DFT results

Compound & Case & Theory & Remark & Work function [eV] \\
\hline
MgLaY & (100)-oriented film, about 8 Å thick, with In for the outermost Mg & HSE06 hybrid DFT & doubtful: this k-mesh is coarse for a metal & 3.35 \\